Calculations on the band of the torsion of SiH bonded to Si (mixed with the wag of H bonded to two Si; one mode per cell) at the reacting site after the step Si2H5* → SiH* + SiH4(g) (at two bonded surface atoms (Si-Si2H5 and Si-H)) on otherwise H-saturated Si(110) surface (cell area 1.3 nm²) with GGA-PBEsol (remark: the product may have lower forms; less sure, as it couples to atoms that were held) yield a harmonic frequency ω of 426 1/cm.
Calculations on the band of the rock of CH2 bonded to C and Si (the higher in wavenumber of 2 such; one mode per cell) at the reacting site after the step O-H* + Si(nPr)(OMe)3 → O-Si(nPr)(OMe)2* + MeOH on amorphous SiO<sub>2</sub> surface carrying 4.1 × 10¹⁴ OH/cm² (cell area 1.5 nm²) with r2SCAN+rVV10 (remark: such values missed their lab check in r2SCAN+rVV10; one small patch, and a learned potential made the glass; the product may have lower forms) yield a harmonic frequency ω of 824 1/cm.